DFT results

Q: What does HSE give for the (111) surface of Ba2OsH6 in Fm-3m (4.6 Å film)?
A: The electron affinity is 0.8 eV.

Task: estimate the HSE result for the (010) surface of CdZn4S2Te3 in Cm (8.3 Å film).
Answer: electron affinity 3.3 eV